DFT results

[DFT (r2SCAN)] TaReAs (Pnma), (2 1 0) surface: adsorption energy of F by r2SCAN = -1.608 eV
[hybrid DFT (HSE06)] La8CrV7O32 (P1) (remark: the magnetic order is undecided): net magnetic moment = 0.02 μB/atom
[hybrid DFT (HSE06)] Mg3Hg2S5 (I-4m2): calculated band gap = 1.97 eV
[DFT (r2SCAN)] double perovskite La2ZnTiO6: formation energy = -3.27 eV/atom
[DFT (r2SCAN)] La5Au2 (C2/c), (0 0 1) surface: work function = 2.95 eV
[r²SCAN, against HSE06's band edges] Be2Sn2AsP3 (C2), Ti on Sn's site: defect's acceptor level, above the valence-band top = 1.05 eV, defect's deepest level, from the nearer band edge = 0.42 eV, peak of the defect's emission = 0.96 eV, defect's classical barrier to capture = 2.51 eV
[G0W0 from r²SCAN (with r²SCAN's spin-orbit coupling added)] Pb2HgO2(SO4) (P-1): calculated least direct gap by G0W0 with spin-orbit coupling = 4.67 eV, calculated excess of the least direct gap over the band gap by G0W0 with spin-orbit coupling = 0.12 eV
[hybrid DFT (HSE06)] Cu2GeTeS2 (Imm2): calculated least direct gap = 1.27 eV, density = 5.10 g/cm³, energy above competing phases = 7 meV/atom
[hybrid DFT (HSE06)] HgCdTe2 (C2/m): calculated least direct gap = 0.92 eV, calculated band gap with spin-orbit coupling = 0.46 eV
[DFT (r2SCAN)] BaCu2GeS4 (P3_121), (10-14) surface (remark: on (10−14), next to Ba, Cu and S): energy of H2's fragments side by side in r2SCAN = 0.25 eV
[r²SCAN+U] Sr14Fe14O39 (P1): density = 5.35 g/cm³, energy above competing phases = 20 meV/atom, states at Fermi level = 0.07 per eV per atom
[r²SCAN+U] Zn3Mo2O9 (P2_1/m), (1 0 1) surface: ionization energy = 6.89 eV